Computed values

Cs2SrH2Cl2 [I4/mmm]
functional: r2SCAN+rVV10
ΔE_hull: 74 meV per atom
cohesive energy: 3.10 eV per atom
D_calc: 3.37 g/cc

ordered Cd0.5Zn0.5O [P21]
functional: r²SCAN
ΔE_hull: 94 meV per atom
cohesive energy: 3.41 eV per atom
D_calc: 6.96 g/cc